We ran HSE06+SOC on hole transport in Ag1 B2 Cu1 F8 [P-3m1, no. 164] (remark: The holes are so heavy that they may hop rather than move in bands, which the calculation assumes) and found that its Seebeck coefficient S at T = 900 K and doping concentration 1e+18 cm⁻³ is 909 μV/K, its Seebeck coefficient S at T = 900 K and doping concentration 1e+19 cm⁻³ is 711 μV/K, its Seebeck coefficient S at T = 900 K and doping concentration 1e+20 cm⁻³ is 512 μV/K and its Seebeck coefficient S at T = 900 K and doping concentration 1e+21 cm⁻³ is 313 μV/K.